DFT results

Sc2SbTe3 in P21/m | r²SCAN+rVV10 | energy of formation -1.18 eV/atom
monoclinic Na₃AuHf₂O₆ in Cm, treated as non-magnetic | r²SCAN | density 7.40 g/cm³ | cohesive energy 5.52 eV/atom